First-principles data

[r²SCAN] F at the coincidence interface of Rh(111) with O-terminated α-quartz SiO2(0001), most stable interstitial site that displaces no host atom, one solute atom per 0.81 nm², matched at 13:4 surface cells, rotated by 13.9°, SiO2 strained by -1.5% and -1.5% (remark: not checked against measurements; an idealized interface, with no sites tried inside the SiO2; a lower, rearranged form isn't counted): segregation energy from a substitutional site in bulk Rh (negative if bound) = -3.03 eV
[r²SCAN] Ta at the Σ9 (114)[1-10] symmetric tilt grain boundary in fcc Rh, substituting on the most compressed Rh site, one solute atom per 1.23 nm² (remark: this method missed its lab check): segregation energy from a substitutional site in bulk Rh (negative if bound) = 0.33 eV